Crystal; Symmetry; System; Functional; Surface formation energy [J/m²]
(011̄)-oriented AgHgI₂ surface; P1̄, No. 2; -; r2SCAN+rVV10; 0.2
Al32AsP31; Pm; (001) surface; r²SCAN; 0.4
(111)-oriented ZnInAsSe₃ surface; Pmn2₁, No. 31; -; r2SCAN+rVV10; 0.4
(120)-oriented TiNb₂Co₂NiSi₃ surface; Pnma, No. 62; no spin; r²SCAN; 2.7
(101̄0)-oriented Ti₄SiN₃ surface; P6₃/mmc, No. 194; -; r²SCAN; 1.6
(110)-oriented Mo₂Ni₂₁B₇ surface; Fm3̄m, No. 225; -; r²SCAN; 2.5
(103)-oriented α-ThSi2-type LaSi₂ surface; -; -; r²SCAN; 0.8
Zr2Se3; C2/m; (131) surface; r²SCAN; 0.6